Computed values

r2SCAN run on Ga2Ir(110) (Fm-3m, no. 225) finished: work function Φ = 4.6 eV
r2SCAN run on AgAl4(0001) (R-3m, no. 166), same orientation, cut at a different position finished: work function Φ = 4.1 eV